Cd substituting for Mg in Ca2MgCu2 (P-3m1) (1 in 6) was studied in r2SCAN+rVV10, where its energy of substitution equals -0.09 eV.
Within PET-MAD-S 1.6 (machine-learned potential), Li at the Ag position in Ba<sub>2</sub>AgZn<sub>3</sub> (Fmmm) (1 in 4) is found to have an energy of substitution of 0.54 eV.
Within PBEsol, Cr at the Mn position in Mn<sub>2</sub>Pd<sub>4</sub>SnSb (R-3m) (1 in 8) is found to have an energy of substitution of 0.47 eV.
Na substituting for K in K3Ir2O6 (R-3) (1 in 12) was studied in PET-OMAD-S (machine-learned potential), where its energy of substitution equals 0.36 eV.
I at the Te position in Hg<sub>3</sub>Te<sub>2</sub>Cl<sub>2</sub> (I2<sub>1</sub>3) (1 in 8) was studied in rMS-RPBEl (remark: doubtful: it includes the strain energy of another functional's geometry), where its energy of substitution equals 1.39 eV.
Hf substituting for Y in YNiAl5 (P4/mmm) (1 in 4) was studied in r2SCAN+SOC, where its energy of substitution equals 0.18 eV.
Within optB88-vdW, S at the Se position (3-fold site) in In<sub>2</sub>ZrSe<sub>3</sub> (P2<sub>1</sub>/m) (1 in 12) is found to have an energy of substitution of -0.57 eV.
Within PET-OMat-S (machine-learned potential), Cd at the Cu position (site 5 of 5) in AgCu<sub>7</sub> (P2/m) (1 in 28) is found to have an energy of substitution of 0.24 eV.
Within SOGGA11, Hf substituting for La in LaRh2P2 (Cmme) (1 in 6) (remark: doubtful: it includes the strain energy of another functional's geometry) is found to have an energy of substitution of 1.52 eV.
Within optB86b-vdW, Al substituting for B (site 2 of 2) in InGa2B2As5 (R3m) (1 in 8) (remark: doubtful: it includes the strain energy of another functional's geometry) is found to have an energy of substitution of -1.97 eV.
Mg at the Cu position in Cu<sub>2</sub>ZnGeTe<sub>4</sub> (I-42m) (1 in 8) was studied in PET-MAD-S 1.6 (machine-learned potential), where its energy of substitution equals -1.28 eV.
Ag at the Na position in NaH<sub>3</sub>PNO<sub>3</sub> (P6<sub>3</sub>) (1 in 6) was studied in SevenNet-l3i5 (machine-learned potential), where its energy of substitution equals 3.40 eV.